At the LDA level, a sheet of MoSSe (+1.6% uniaxial strain in its plane, at right angles to a shortest lattice vector, other dimensions held) shows a strain energy per atom of 2.838 meV atom⁻¹ and a σ_2D (uniaxial, tensile positive) of 2.037 N/m.
According to GFN1-xTB (tight binding), orthorhombic SnSi₄C₅ (space group Imm2) ((001) plane strained biaxially by -1.5%) has a strain energy per atom of 5.534 meV atom⁻¹ and a mean in-plane stress σ_∥ (positive = tensile) of -5.167 GPa.
According to PBEsol, Ca2SiO4 (space group P21/c) (-1.5% uniaxial strain along [100]) has a strain energy per atom of 1.167 meV atom⁻¹ and a stress along the uniaxial loading direction (positive for tension) of -1.700 GPa.
At the PBE level, rhombohedral Cd₂SeTe (space group R3m) ((0001) plane strained biaxially by -2%) shows a strain energy per atom of 5.903 meV atom⁻¹ and a mean in-plane stress σ_∥ (positive = tensile) of -1.461 GPa.